Calculated properties

Calculations on Hf substituting for Al paired with Zr substituting for Al in wurtzite aluminum nitride (P6_3mc, No. 186) (charge +1, spin 1/2, about C1 symmetry, nucleus: Al with 4 N at 1.86 to 1.90 Å, 3.15 Å from the atom with the most spin) with HSE06 (remark: the isotropic part lacks core polarization) yield a principal ²⁷Al hyperfine value (smallest in size) of 11.8 MHz, a principal ²⁷Al hyperfine value (middle in size) of 12.0 MHz and a principal ²⁷Al hyperfine value (largest in size) of 14.2 MHz. Calculations on N substituting for O paired with a H interstitial in theta-aluminum oxide (charge -1, spin 1/2, on the O site with 3 Al at a mean 1.83 Å, about Cs symmetry, nucleus: Al with 4 O at 1.78 to 1.84 Å, 2.18 Å from the atom with the most spin, mean of 2 alike) with HSE06 (remark: this charge is never the stable one; the isotropic part lacks core polarization) yield a principal ²⁷Al hyperfine value (smallest in size) of 228 MHz, a principal ²⁷Al hyperfine value (middle in size) of 228 MHz and a principal ²⁷Al hyperfine value (largest in size) of 285 MHz.